Simulation summary

Q: What does r²SCAN give for Cu4Au5Ga2 [C2/m]?
A: The small-sphere absorption in water over the 400–700 nm range is 20 μm²/μm³ and the small-sphere absorption in water over the 700–1350 nm range is 2.3 μm²/μm³.

Task: estimate the r2SCAN+rVV10 result for triclinic C24H27N3O8SZn [P1].
Answer: average Bader volume of N 13.3 Å^3, average Bader volume of H 5.4 Å^3, average Bader volume of Zn 9.4 Å^3, average Bader volume of C 9.9 Å^3, average Bader volume of O 17.0 Å^3 and average Bader volume of S 5.6 Å^3

Task: estimate the r²SCAN result for vuagnatite (CaAlSiO4(OH)).
Answer: Vzz at the Si nucleus -2.06 ×10²¹ V/m² and Si-site field-gradient asymmetry parameter 0.99

Task: estimate the HSE06 result for rhombohedral KU(BO3)2 [R-3].
Answer: highest U on-site moment magnitude within atom-centered spheres 0.89 Bohr magnetons

Q: What does r2SCAN with spin–orbit coupling give for tetragonal Y3VPt12 [P4/mmm]?
A: The MCA constant is 2.03 MJ/m³ and the E_MAE is 3.4 meV per magnetic atom.

Task: estimate the r²SCAN result for tetragonal V2CrMn3 [P4/mmm].
Answer: dip position in the reflection spectrum 510 nm and dip reflectance 43 %

Q: What does r²SCAN give for Hf3FeRh2GaAl2 [Imm2]?
A: The density of states at the Fermi energy is 0.39 per eV per atom.

Task: estimate the r2SCAN+rVV10 shifted to the HSE06 gap result for C8H15N3O3S [P-1].
Answer: n(589 nm) at 34° from c 1.55, refractive index n at 8° from [100] (λ = 589 nm) 1.78 and real part of the refractive index at 589 nm with the electric field 28° off the b axis 1.82

Task: estimate the r²SCAN result for orthorhombic TiPdGe [Pnma].
Answer: Vzz at the Ti nucleus -1.20 ×10²¹ V/m², Ti-site field-gradient asymmetry parameter 0.13, modulus of the titanium nuclear quadrupole coupling e²Qq/h 7.19 MHz, highest Ti NQR frequency 1.54 MHz, Vzz at the Pd nucleus 0.41 ×10²¹ V/m² and Pd-site field-gradient asymmetry parameter 0.36

Q: What does r2SCAN+U give for triclinic Cs2HgPu3O12 [P-1]?
A: The enthalpy of formation is -2.18 eV per atom.

Q: What does r²SCAN give for orthorhombic La2Rh2AuSi3 [Amm2]?
A: The shear modulus G is 67.5 GPa, the elastic modulus is 172 GPa, the Poisson ratio is 0.27, the calculated density is 8.15 g/cc, the bulk modulus of elasticity is 125 GPa and the universal anisotropy is 0.19.

Task: estimate the r²SCAN result for orthorhombic Sm2Rh3Ge5 [Ibam].
Answer: C44 75.0 GPa, C55 33.1 GPa and C66 68.7 GPa

Task: estimate the r²SCAN result for hexagonal Ba3LaTc2O9 [P6_3/mmc].
Answer: average Bader volume of Ba 23.7 Å^3, average Bader volume of La 17.7 Å^3, average Bader volume of Tc 9.7 Å^3 and average Bader volume of O 13.9 Å^3

Q: What does r2SCAN+rVV10 give for orthorhombic C10H16B2Cl6P2 [Cmc2_1]?
A: The Vzz at the P nucleus is -4.04 ×10²¹ V/m² and the P-site field-gradient asymmetry parameter is 0.44.

Task: estimate the HSE06 result for tetragonal Rb3PdF5 [P4/mbm].
Answer: computed bandgap 4.71 eV

Q: What does r²SCAN give for Sc4MgPtCu2 [R-3m]?
A: The small-sphere absorption in water over the 400–700 nm range is 24 μm²/μm³ and the small-sphere absorption in water over the 700–1350 nm range is 7.2 μm²/μm³.